Computed values

formula  case  theory  remark  frequency of the lowest of three localized N vibrations with the host held fixed [1/cm]  middle of the three N normal-mode frequencies in a rigid host [1/cm]  ν_max of the three N modes (host fixed) [1/cm]
one additional N atom incorporated in an amorphous Ta₅₀N₃₂O₁₈ matrix  1.98, 2.01, 2.10 and 2.16 Å from four nearby tantalum atoms, at one cell's lowest-energy site  DFT (r2SCAN)  a most stable site has a host atom moved to another place, and a lower one may have been missed; a learned potential made the glass  442  512  742